DFT results

Compound & Symmetry & System & Theory & Remark & Result & experimental value \\
\hline
BaSrS2O6 & R-3, rhombohedral & - & HSE06 & - & atomic volume 17.2 Å³/atom & - \\
PdAl4Si & R-3m, rhombohedral & - & r²SCAN & - & theoretical density 3.847 g/cm3; mean distance to the closest neighbouring atom 2.516 Å; a-axis length 4.222 Å; unit cell dimension c 20.34 Å; Pd-site bond length averaged over the 8 nearest neighbours 2.526 Å & - \\
Sn8CSi & I-4 & - & PET-OMAD-S (machine-learned potential) & - & lowest optical-branch frequency at the BZ center (negative for an imaginary mode) 43.60 cm^-1 & - \\
MgScAlO4 & Imma, orthorhombic & - & OFR2 & - & atomic volume 10.7 Å³/atom & - \\
InGa5P4As2 & P3m1, trigonal & constrained to the InAl5P4As2 lattice & GFN1-xTB (tight binding) & without LO-TO splitting & top zone-centre optical mode 373 cm^-1 & - \\
L12 TiAl3 & Pm-3m & - & r²SCAN & - & density of states N(E) averaged over approximately EF ± 0.4 eV 0.523 states/eV per atom; arithmetic mean of the Voigt and Reuss shear moduli 77.96 GPa; VRH-averaged elastic modulus E 191.1 GPa; elastic stiffness constant C11 206.3 GPa; elastic stiffness constant C12 71.08 GPa; elastic stiffness constant C44 85.75 GPa & TiAl3 (tI8, I4/mmm): shear modulus 93 GPa (polycrystal, average of single-crystal constants); TiAl3 (I4/mmm): Young's modulus 220 GPa (nanoindentation) \\
Ca2CuO3 & Immm & +2% biaxial strain in the (100) plane & PBEsol+DMFT & - & maximum long-time d-shell magnetic moment in the paramagnetic phase 0.770 μB; largest instantaneous d-shell magnetic moment 0.913 μB & - \\
GaNbO4 & C2/m, monoclinic & - & r²SCAN & - & static relative permittivity 15.1 & - \\
AgCdPO4 & I-4, tetragonal & - & MACE-MPA-0+D3(BJ) (machine-learned potential) & without LO-TO splitting & top zone-centre optical mode 954 cm^-1 & - \\
InAl3Sb3As & P3m1 & - & BEEF-vdW & - & arithmetic mean of the Voigt and Reuss shear moduli 25.16 GPa; VRH-averaged elastic modulus E 63.94 GPa; elastic stiffness constant C11 81.67 GPa; elastic stiffness constant C12 33.23 GPa; elastic stiffness constant C13 21.93 GPa; elastic stiffness constant C33 100.6 GPa & - \\
TiIrRhAl6 & P4mm & - & LDA & - & density of states N(E) averaged over approximately EF ± 0.2 eV 0.564 states/eV per atom & - \\
Pt3Zn & I4/mmm, tetragonal & - & optB88-vdW & - & lowest optical-branch frequency at the BZ center (negative for an imaginary mode) 82.81 cm^-1 & - \\
Ca2Ta2O7 & Fd-3m & -3% uniaxial strain along [111] & r²SCAN & - & theoretical band gap 2.72 eV & - \\
CaInI3 & Cmcm, orthorhombic & - & r²SCAN & - & theoretical density 4.421 g/cm3; mean distance to the closest neighbouring atom 3.184 Å; a-axis length 4.561 Å; cell parameter along the b axis 15.11 Å; unit cell dimension c 11.68 Å; mean nearest-neighbour (NN) distance of iodine for a coordination number of 2 3.137 Å & - \\
Sr5Ca3N4Se & Cm, monoclinic & - & PET-OMat-S (machine-learned potential) & doubtful: the cell and its end members may not have kept one structure & alloy formation enthalpy from the F-43m parent compounds Ca8N4Se and Sr8N4Se -19.90 meV per atom & - \\
NiSn2 & Fm-3m & - & MACE-MPA-0 (machine-learned potential) & - & arithmetic mean of the Voigt and Reuss shear moduli 24.85 GPa; VRH-averaged elastic modulus E 67.16 GPa; elastic stiffness constant C11 138.1 GPa; elastic stiffness constant C12 43.82 GPa; elastic stiffness constant C44 15.72 GPa; Poisson's ratio νH in the Hill approximation 0.351 & - \\